compound & system & method & remark & Zn 1s binding energy shift in the initial-state approximation, relative to the Zn mean in the pristine film [eV] & initial-state Zn 1s core-level binding energy shift relative to the same atom in the defect-free structure [eV] \\
\hline
low-density a-InGaZnO4 model with ρ = 5.53 g·cm⁻³ & Zn atom (bonded to 3 O and 1 H; to 4 O without the defect; 1.83 Å from the defect) at interstitial H (charge -1; as H on metal; nearest metals Ga at 1.7 Å, Zn at 1.8 Å, Zn at 2.1 Å, Zn at 3.3 Å and Ga at 3.7 Å) & r²SCAN & not checked against measurements; a learned potential made the glass; usually not the lowest form at this charge; includes a lasting rearrangement of the glass; without the cell's charged background, about 0.2 eV higher per unit of positive charge; with the core hole its sign may differ & -0.25 & 0.32 \\